Calculated properties

| formula | space group | case | method | remark | result | experiment |
|---|---|---|---|---|---|---|
| monoclinic Mn5Fe5B4Si2 | Cm | - | PET-OMat-S (machine-learned potential) | without LO-TO splitting | highest phonon wavenumber at q = 0 (without LO–TO splitting) 599 cm⁻¹ | - |
| orthorhombic TaNbP2 | Imm2 | +4.5% uniaxial strain along [010], other dimensions held | MACE-MPA-0+D3(BJ) (machine-learned potential) | - | E(ε) − E(0) 36.33 meV per atom; σ (uniaxial, tension positive) 15.79 GPa | - |
| hexagonal Ru5Ni | P-6m2 | - | DFT-r2SCAN | - | DOS within ~0.2 eV of EF 0.947 states/eV per atom | - |
| chalcopyrite copper aluminum telluride | - | - | RPBE | - | cell volume per atom 29.1 Å³ per atom | - |
| tetragonal LaNbSe4 | P-4m2 | - | MACE-MPA-0 (machine-learned potential) | doubtful; without LO-TO splitting | highest phonon wavenumber at q = 0 (without LO–TO splitting) 185 cm⁻¹ | - |
| hexagonal WSi2 | P6222 | - | DFT-PBEsol | - | formation enthalpy -0.38 eV/atom | WSi2 (I4/mmm): formation enthalpy = -22.2 kcal/mol (298 K) |
| cubic thallium lead triiodide | Pm-3m | at 4 GPa | PET-MAD-S 1.6 (machine-learned potential) | without LO-TO splitting | highest phonon wavenumber at q = 0 (without LO–TO splitting) 147 cm⁻¹ | - |
| gallium monosulfide | - | 2D form, +1.6% uniaxial strain in its plane, at right angles to a shortest lattice vector, other dimensions held | revPBE+D3(BJ) | without LO-TO splitting | highest phonon wavenumber at q = 0 (without LO–TO splitting) 365 cm⁻¹ | - |